DFT results

Q: What does LDA give for P substituting for N (3-fold site) in W2N3 (P63/mmc) (1 in 24) (remark: doubtful: it includes the strain energy of another functional's geometry)?
A: The energy of substitution is -0.14 eV.